Computed values

compound, symmetry, system, theory, remark, result
monoclinic BaSr₂CaTe₄, "P2/m, #10", "bismuth dopant on a tellurium site (Bi_Te) (next to 2 Ba, 1 Ca and 3 Sr), 1 out of 16", DFT-PBEsol, "doubtful: the moment doesn't fit the electron count, so bands are partly filled on this k-mesh", total spin magnetic moment of the cell 0.656 Bohr magnetons; maximum local spin moment 0.272 Bohr magnetons
trigonal TiSn₃S₆Se₂, "P3̄m1, #164", -, rVV10, -, a-axis length 3.722 Å; lattice constant c 23.55 Å
monoclinic In₄AlP₄Sb, "Cm, #8", -, DFT-r2SCAN, -, a-axis length 7.240 Å; cell length b 4.215 Å; lattice constant c 17.44 Å; crystallographic density Dx 4.610 g/cm3; nearest-neighbor distance averaged over all atoms 2.528 Å; In–neighbour distance averaged over the 4 closest atoms 2.610 Å
FeZn2, I41/amd, "(001) surface, 5.4 Å film", PBEsol+DMFT, -, largest persistent d-electron local moment in the paramagnet 1.833 Bohr magnetons; maximum instantaneous local moment of a d shell 2.202 Bohr magnetons; mass enhancement m*/m 7.281
MnFePtNi5, Pmmm, "V substituting for Mn, 1 in 4", DFT-r2SCAN, -, ΔE_sub 0.36 eV
monoclinic Pt₃TeS₂Se₃, "Cm, #8", "free-standing 2D crystal, 3-layer-thick film", HSE06+D3(BJ), doubtful, electron affinity 4.12 eV
tetragonal BaSr₄Ca₄, "I4/mmm, #139", "neutral nitrogen interstitial (Nᵢ), calculated in a cell of 27 atoms", DFT-r2SCAN, -, electronic density of states near the Fermi level (within about 0.4 eV) 1.102 states/eV per atom
rhombohedral Co₅Cu₂ (112̄0), "R3̄m, #166", d_slab = 3.7 Å, DFT (LDA), -, electronic density of states near the Fermi level (within about 0.2 eV) 1.312 states/eV per atom; degree of spin polarisation around EF -71.87 %; maximum local spin moment 1.848 Bohr magnetons
tetragonal Ta₆CrRu, "I4/mmm, #139", "iron dopant on a ruthenium site (Fe_Ru), 1 out of 4", SevenNet-0 (machine-learned potential), -, ΔE_sub 0.70 eV
CuIn2PSe2, I-4m2, "(100) surface, 10.3 Å film", DFT-r2SCAN, -, E_vac − E_VBM 4.50 eV
monoclinic Mg₂Au₂Ag₃ (001), "C2/m, #12", d_slab = 12.9 Å, AM05, doubtful: it includes the strain energy of another functional's geometry, E_surf 1.35 J m-2
Zr6MnSnPb, P-6, -, DFT-PBEsol, -, average volume per atom 21.1 Å³ per atom
monoclinic Ba₂LaNbO₆, "P2₁/c, #14", "neutral vacancy on the barium sublattice (V_Ba), calculated in a cell of 40 atoms", DFT-r2SCAN, -, average outward movement of the atoms coordinating the defect site 0.370 Å; maximum host-atom displacement 0.538 Å
monoclinic Pb₅Se₂Te₃, "C2/m, #12", "lithium dopant on a lead site (Li_Pb) (next to 6 Se), 1 out of 15", DFT (LDA), doubtful: it includes the strain energy of another functional's geometry, ΔE_sub -0.44 eV
monoclinic Ag₂SnBiTe₄, "P2/m, #10", "antimony dopant on a bismuth site (Sb_Bi), 1 out of 4", DFT-PBEsol, -, electronic density of states near the Fermi level (within about 0.4 eV) 0.336 states/eV per atom
BaWO4, C2/c, "Ge substituting for O, 1 in 16", DFT-HSE06, -, ΔE_sub 7.36 eV
monoclinic CaLa₂HfO₆ (010), "P2₁/c, #14", d_slab = 9.0 Å, SevenNet-l3i5 (machine-learned potential), -, E_surf 0.92 J m-2
monoclinic CuP₄ (010), "P2₁/c, #14", d_slab = 4.8 Å, DFT-HSE06, -, calculated band-gap energy 0.00 eV
trigonal TlGeSbBr₆, "P312, #149", -, DFT-PBEsol, -, elastic tensor component C13 12.43 GPa; elastic tensor component C33 14.19 GPa; elastic tensor component C44 7.10 GPa; Poisson's ratio (Voigt–Reuss–Hill average) 0.355; longitudinal wave velocity of the polycrystalline aggregate 2.192 km/s; vt (polycrystal) 1.038 km/s
tetragonal CsCo₂Se₂, "I4/mmm, #139", "tellurium dopant on a selenium site (Te_Se), 1 out of 10", DFT-HSE06, doubtful: it includes the strain energy of another functional's geometry, ΔE_sub 0.42 eV
LiAlH4, I41/a, "(001) surface, 10.4 Å film", rev-vdW-DF2, -, calculated direct band gap 4.723 eV
tetragonal MgLa₂Zn, "P4/mmm, #123", "zirconium dopant on a lanthanum site (Zr_La), 1 out of 16", PET-OMat-S (machine-learned potential), -, ΔE_sub 0.87 eV
NaCoF3, Cmcm, "Cl substituting for F (site 1 of 2), 1 in 18", DFT-HSE06, -, a-axis length 3.084 Å; cell length b 10.24 Å; lattice constant c 7.744 Å; average of the 2 shortest interatomic distances from the doping site 2.295 Å
tetragonal LaTiIr₂Ga (100), "I4̄m2, #119", d_slab = 4.1 Å, optB88-vdW, -, work function Φ 3.18 eV